| formula | symmetry | system | theory | remark | result |
|---|---|---|---|---|---|
| SnGe$_5$Pb$_2$ | Pmm2 | -1.5% uniaxial strain along [001] | DFT-PBEsol | - | density of electronic states g(E) within roughly 0.2 eV on either side of the Fermi level 0.140 states/eV per atom; E$_{strained}$ − E$_{unstrained}$ 1.022 meV/atom; uniaxial stress (tension positive) -0.650 GPa |
| V$_5$Ge | P$\bar{6}$2m | - | DFT (LDA) | - | density of electronic states g(E) within roughly 0.2 eV on either side of the Fermi level 1.187 states/eV per atom |
| Ta$_4$ZnSnC$_2$ | P$\bar{6}$m2 | - | BEEF-vdW | - | density of electronic states g(E) within roughly 0.2 eV on either side of the Fermi level 0.528 states/eV per atom |
| CoIr$_4$Zn | P4/mmm | - | SCAN+rVV10 | - | density of electronic states g(E) within roughly 0.2 eV on either side of the Fermi level 0.868 states/eV per atom; spin polarisation near the Fermi level -0.45 %; highest spin magnetic moment among all atomic sites 1.803 μ_B |
| TaTi2Se6 | C2/m | - | BEEF-vdW | - | density of electronic states g(E) within roughly 0.2 eV on either side of the Fermi level 0.472 states/eV per atom |
| B2 RhTi | Pm-3m | - | DFT-r2SCAN | - | density of electronic states g(E) within roughly 0.2 eV on either side of the Fermi level 1.366 states/eV per atom; average electron speed at the Fermi level 3.597 10⁵ m/s |
| In$_2$Ga$_3$As$_2$Sb$_3$ | R3m | on the lattice of In2Ga3P2Sb3 | DFT-PBEsol | - | density of electronic states g(E) within roughly 0.2 eV on either side of the Fermi level 0.042 states/eV per atom |
| ScCr4C4 | I4/m | - | DFT-PBEsol | - | density of electronic states g(E) within roughly 0.2 eV on either side of the Fermi level 0.758 states/eV per atom |
| TaNi$_2$Zn$_3$ | P4/mmm | - | DFT-HSE06 | - | density of electronic states g(E) within roughly 0.2 eV on either side of the Fermi level 0.349 states/eV per atom |
| rhombohedral Bi | R$\bar{3}$m | +0.75% shear strain between [1-100] and [11-20] | BEEF-vdW | doubtful: the k-mesh, or the interpolation on it, may be too coarse | density of electronic states g(E) within roughly 0.2 eV on either side of the Fermi level 0.110 states/eV per atom |
| RuPt3Al4 | P4/mmm | - | BLYP | - | density of electronic states g(E) within roughly 0.2 eV on either side of the Fermi level 0.276 states/eV per atom |
| V$_3$Al | P6$_3$/mmc | - | DFT (LDA) | - | density of electronic states g(E) within roughly 0.2 eV on either side of the Fermi level 1.610 states/eV per atom |
| Pt | R$\bar{3}$m | +1% biaxial strain in the (0001) plane | DFT-HSE06 | - | density of electronic states g(E) within roughly 0.2 eV on either side of the Fermi level 1.222 states/eV per atom; average electron speed at the Fermi level 5.243 10⁵ m/s; E$_{strained}$ − E$_{unstrained}$ 4.114 meV/atom; half-trace of the in-plane stress tensor (compression negative) 3.833 GPa |
| Mo$_2$Si | P$\bar{3}$1m | +0.75% biaxial strain in the (0001) plane | DFT-r2SCAN | - | density of electronic states g(E) within roughly 0.2 eV on either side of the Fermi level 0.429 states/eV per atom; E$_{strained}$ − E$_{unstrained}$ 0.966 meV/atom; half-trace of the in-plane stress tensor (compression negative) 1.287 GPa |
| Ti$_3$Nb$_3$Pb$_2$ | R32 | - | PBEsol+SOC | - | density of electronic states g(E) within roughly 0.2 eV on either side of the Fermi level 1.588 states/eV per atom; highest spin magnetic moment among all atomic sites 0.129 μ_B; maximum absolute local orbital moment 0.002 μ_B |
| Ag$_5$Li$_3$ | P4/mmm | +1% biaxial strain in the (110) plane | DFT-HSE06 | - | density of electronic states g(E) within roughly 0.2 eV on either side of the Fermi level 0.284 states/eV per atom |
| RuCoAl2 | P4/mmm | on the lattice of FeCoAl2 | LDA+SOC | - | density of electronic states g(E) within roughly 0.2 eV on either side of the Fermi level 0.593 states/eV per atom; highest spin magnetic moment among all atomic sites 0.000 μ_B |
| Sc$_4$Ag$_2$MgAl | R$\bar{3}$m | - | DFT-PBEsol | - | density of electronic states g(E) within roughly 0.2 eV on either side of the Fermi level 1.065 states/eV per atom |
| Pd$_2$AuAgSn$_4$ | P$\bar{3}$m1 | - | DFT-r2SCAN | - | density of electronic states g(E) within roughly 0.2 eV on either side of the Fermi level 0.357 states/eV per atom |
| Ni4SnSb | P4mm | +3% shear strain between [001] and [110] | DFT-HSE06 | - | density of electronic states g(E) within roughly 0.2 eV on either side of the Fermi level 0.444 states/eV per atom; E$_{strained}$ − E$_{unstrained}$ -1.814 meV/atom; stress in shear -1.313 GPa |
| Ta$_2$Nb$_3$Ti$_2$ | R$\bar{3}$m | - | AM05 | - | density of electronic states g(E) within roughly 0.2 eV on either side of the Fermi level 1.701 states/eV per atom |
| ZnTe | P6$_3$/mmc | - | MGGAC | - | density of electronic states g(E) within roughly 0.2 eV on either side of the Fermi level 0.224 states/eV per atom; average electron speed at the Fermi level 4.520 10⁵ m/s |
| Y4LuP5 | I4/m | (001) biaxial strain, ε = +3% | LAK | - | density of electronic states g(E) within roughly 0.2 eV on either side of the Fermi level 0.035 states/eV per atom |
| Pt2Cu3 | I4/mmm | - | DFT (LDA) | - | density of electronic states g(E) within roughly 0.2 eV on either side of the Fermi level 0.510 states/eV per atom |
| Rb$_2$CuTlF$_6$ | Fm$\bar{3}$m | - | DFT-PBEsol | - | density of electronic states g(E) within roughly 0.2 eV on either side of the Fermi level 0.294 states/eV per atom; spin polarisation near the Fermi level -66.26 %; highest spin magnetic moment among all atomic sites 0.309 μ_B |
| Au$_3$InSn$_2$ | P4mm | on the lattice of Co3InSn2 | SCAN+rVV10 | - | density of electronic states g(E) within roughly 0.2 eV on either side of the Fermi level 0.278 states/eV per atom |
| La4Co4AlGa | C2 | - | HSEsol | - | density of electronic states g(E) within roughly 0.2 eV on either side of the Fermi level 0.448 states/eV per atom |
| BaCaRh$_4$In$_2$ | P2/m | +1.2% biaxial strain in the (001) plane | DFT-r2SCAN | - | density of electronic states g(E) within roughly 0.2 eV on either side of the Fermi level 0.714 states/eV per atom; E$_{strained}$ − E$_{unstrained}$ 2.137 meV/atom; half-trace of the in-plane stress tensor (compression negative) 1.216 GPa |
| Ni$_5$InP | P4/mmm | - | DFT-PBEsol | - | density of electronic states g(E) within roughly 0.2 eV on either side of the Fermi level 0.236 states/eV per atom; shear modulus (VRH average) 82.33 GPa; VRH-averaged elastic modulus E 216.4 GPa; elastic stiffness constant C$_{11}$ 283.8 GPa; elastic stiffness constant C$_{12}$ 168.2 GPa; elastic stiffness constant C$_{13}$ 135.2 GPa |
| Nb$_2$WMo$_5$ | Imm2 | - | r2SCAN+rVV10 | - | density of electronic states g(E) within roughly 0.2 eV on either side of the Fermi level 0.448 states/eV per atom |
| CeN | Fm-3m | -0.5% biaxial strain in the (111) plane | DFT (LDA) | - | density of electronic states g(E) within roughly 0.2 eV on either side of the Fermi level 1.360 states/eV per atom; average electron speed at the Fermi level 2.109 10⁵ m/s |
| MoIr$_2$Co | Cmcm | - | DFT (LDA) | - | density of electronic states g(E) within roughly 0.2 eV on either side of the Fermi level 0.879 states/eV per atom |